Au2In (I4/mmm) was studied in r²SCAN, where its rigidity modulus equals 11 GPa and its modulus of elasticity equals 31 GPa. KTi3ON3 (P4/nmm) was studied in r²SCAN, where its rigidity modulus equals 59 GPa and its modulus of elasticity equals 152 GPa. Within r²SCAN, Hg2Pt3Se (I4/mmm) is found to have a rigidity modulus of 17 GPa and a modulus of elasticity of 46 GPa. Within r²SCAN, Al4As2SiTe (I-4) is found to have a rigidity modulus of 39 GPa and a modulus of elasticity of 98 GPa. Within r²SCAN, calcium thiosilicate (Ca2SiS4) (P21) is found to have a rigidity modulus of 25 GPa and a modulus of elasticity of 63 GPa. Within r²SCAN, Zn2VO4 (Imma) is found to have a rigidity modulus of 61 GPa and a modulus of elasticity of 166 GPa. Al6ScZr7 (P-6m2) was studied in r²SCAN, where its rigidity modulus equals 84 GPa and its modulus of elasticity equals 200 GPa. Within r2SCAN+U, K3Mn2Si2O8 (P-4) is found to have a rigidity modulus of 23 GPa and a modulus of elasticity of 61 GPa. Within r²SCAN, titanite (calcium titanium silicate) (C2/c) is found to have a rigidity modulus of 76 GPa and a modulus of elasticity of 192 GPa. Ta4RePt2 (P4/nmm) was studied in r²SCAN, where its rigidity modulus equals 107 GPa and its modulus of elasticity equals 282 GPa. Within r²SCAN, MoN3NbTi (R3) is found to have a rigidity modulus of 245 GPa and a modulus of elasticity of 591 GPa. Within r²SCAN, As3Fe (C2/c) is found to have a rigidity modulus of 64 GPa and a modulus of elasticity of 155 GPa. Within r²SCAN, BrH2Sc (R-3m) is found to have a rigidity modulus of 19 GPa and a modulus of elasticity of 47 GPa. Within r2SCAN+U, O6PdTi2 (P42/mnm) is found to have a rigidity modulus of 99 GPa and a modulus of elasticity of 261 GPa. Within r²SCAN, Au2S3Si (P-1) is found to have a rigidity modulus of 5 GPa and a modulus of elasticity of 12 GPa. Bi2La5O12 (C2/m) was studied in r2SCAN+rVV10, where its rigidity modulus equals 47 GPa and its modulus of elasticity equals 126 GPa.